## gaseous ReCl5
PBE0-D3(BJ) results
shortest Re-Cl bond in the coordination sphere of the central atom: 2.199 angstrom
longest center-to-ligand Re-Cl distance: 2.298 angstrom
IAO partial charge of the central Re atom: 1.23 e
net Bader charge on the Re center: 1.98 e

## an O vacancy near the interface of Al2O3 on As-terminated In0.5Ga0.5As(001), 1.0 Å into the amorphous Al2O3 from interface 1, the upper As-terminated (001) face of In0.5Ga0.5As against Al2O3
TASK results
remark: one site in one model; shallow levels aren't counted; includes a wider rearrangement of the stack
defect charge q stable over the whole In$_{0.5}$Ga$_{0.5}$As bandgap: 0.00 e

## SiH(GeH$_{3}$)(SiH$_{3}$)-SiH$_{3}$/HF$_{2}$⁻ etch reaction (SiGe cluster model, Si-Si bond breaking, aqueous), 3 further explicit waters, etchant at 1 mol/L, an alternative to the lowest path found, direct path with no adduct
PBE0-D3(BJ)/SMD//B3LYP-D4 results
remark: this method missed its lab check
Gibbs free energy of activation ΔG‡ at 25 °C for the greatest climb from the reactants or any previously reached minimum: 143.8 kJ/mol

## AlN(0001) slab in which three of every four top aluminum atoms carry NH$_{2}$ and the fourth carries NH$_{3}$, reaction N-H* + MoO2Br2 → N-MoO2Br* + HBr, 1.00 nm² cell
HSE06-D3(BJ)//r2SCAN+rVV10 results
remark: not checked against measurements; the polar slab has an unscreened field
ΔE$_{rxn}$ (separated reactants → separated products): 0.07 eV

## bare W(110) slab, reaction [C2H6N]* + HfCl4 → Cl* + [C2H6N]HfCl3 at a full inhibitor layer of tris(dimethylamino)(methyl)silane (bound by SiMe(NMe2)3 → SiC5H15N2* + C2H6N*; 1.3 per nm²), 1.48 nm² cell, gas at 10 Pa
transition-state theory on r2SCAN+rVV10 results
remark: not checked against measurements; an unconfirmed saddle; with estimated vibrations
log10 of the first-order pre-exponential factor for reaction of the adsorbed species in s⁻¹ at 250 °C: 11.3
base-10 logarithm of the unimolecular rate constant from the adsorbed state in s⁻¹ at 250 °C: -3.8

## Ru(0001) bearing 1.0 terrace Cl per nm², etch step *RuOCl + *Cl → RuOCl2(g) (the Ru is an adatom, and takes Cl from the terrace), 1.01 nm² cell
transition-state theory on r2SCAN+rVV10 results
remark: not checked against measurements; a higher saddle may lie on the way; the products lie above the transition state
log10 of the rate coefficient for barrier crossing in s⁻¹ at 25 °C: -11.3
log10 of the rate coefficient for barrier crossing in s⁻¹ at 250 °C: -0.7
log10 of the rate coefficient for barrier crossing in s⁻¹ at 600 °C: 4.9

## gas-phase reaction Ge(nPr)4 → Ge(nPr)3 + nPr
a collision-limit estimate on CCSD(T)//PBE0-D3(BJ) results
remark: not checked against measurements
upper limit of log10 k∞ (k∞ in s⁻¹) at 200 °C: -14.9
upper limit of log10 k∞ (k∞ in s⁻¹) at 300 °C: -8.5
upper limit of log10 k∞ (k∞ in s⁻¹) at 400 °C: -4.0

## Al$_{3}$Ru$_{2}$ (I4/mmm), off-center F on Al's site, the 4e Al site
LAK + defect scattering theory results
remark: not checked against measurements
Tr(Δρ$_{0}$)/(3c) (c → 0): 51.3 μΩ cm per at.%

## amorphous Ga-Zn oxide (Ga:Zn = 1:1), O atom (bonded to 1 Ga and 3 Zn at 1.84 to 2.21 Å), defect-free, quenched sample 1
LAK on r2SCAN geometries results
remark: such values missed their lab check; a learned potential made the glass
¹⁷O quadrupolar coupling constant C_Q: -2.00 MHz

## uncovered Ir(111) surface, reaction W(CO)5* → W(CO)4* + CO* (further dissociation; following W(CO)6 → W(CO)5* + CO*; the grafted W is bonded to three Ir of the surface), 1.02 nm² cell
r2SCAN+rVV10 results
remark: not checked against measurements; no saddle was found
E$_{a}$ from the start of the path: 0.00 eV

## HCl adsorbed on Si-terminated CoSi2(111) precovered with 2.0 Co(Cp) per nm², 1.49 nm² cell
rev-vdW-DF2 results
Bader net charge Q$_{ads}$: -0.20 e
change in work function due to adsorption: 0.25 eV
highest harmonic wavenumber of the adsorbate: 1521 cm^-1

## isolated Ta atom on a suspended pristine InSe monolayer
HSE06+rVV10 on r2SCAN+rVV10 geometries results
remark: the same calculation in r2SCAN+rVV10 missed its lab check; the atom pulls one of the sheet's from its place; a lower state that displaces an atom of the sheet isn't counted
maximum binding energy over all sites, relative to the free atom (positive = bound): 4.34 eV

## single Hf atom on freestanding pristine monolayer 1H-MoS$_{2}$
rev-vdW-DF2 on r2SCAN+rVV10 geometries results
remark: the same calculation in r2SCAN+rVV10 missed its lab check
transition-state energy for penetration relative to the free atom: -0.21 eV

## Si (Fd$\bar{3}$m), cleavage through a sheet of interstitial Cu in the (111) plane, 1.95 Cu per nm² or 1 per 4 primitive cells of the plane, neutral cell, cut between atomic planes 2.36 Å apart
r2SCAN meta-GGA results
cleavage stress σ at an opening of 0.25 Å (unrelaxed): 16.4 GPa
cleavage stress σ at an opening of 0.45 Å (unrelaxed): 19.9 GPa
cleavage stress σ at an opening of 0.52 Å (unrelaxed): 20.2 GPa
cleavage stress σ at an opening of 0.65 Å (unrelaxed): 19.7 GPa
cleavage stress σ at an opening of 0.9 Å (unrelaxed): 17.3 GPa
cleavage stress σ at an opening of 1.4 Å (unrelaxed): 12.0 GPa

## formation of [GaF$_{2}$(H$_{2}$O)$_{4}$]⁺ from [GaF(H$_{2}$O)$_{5}$]²⁺ and F⁻ in water with loss of H$_{2}$O
ωB97M-V/C-PCM//B3LYP-D4 with no outer waters results
remark: the same calculation in ωB97M-V/SMD missed its lab check
base-10 logarithm of the binding constant K at 25 °C: 28.4

## substitutional Sc on the Hf site with a paired O vacancy at the 180° domain boundary on the (010) plane in polar Pca2₁ Hf$_{0.5}$Zr$_{0.5}$O$_{2}$, with the tetragonal pattern reversed and the polar layers in register, which is locally Pbca, cations ordered in planes that alternate along c, charge +1, defect at (0, 0, 0) and (0.25, -0.25, 0.25) of the non-polar parent's cell, 3-fold O site, one defect per 53 Å² of wall, wall moving with oxygen crossing the cation plane
r2SCAN+rVV10 results
remark: not checked against measurements
domain-wall motion barrier without the defect, for the same wall area: 0.743 eV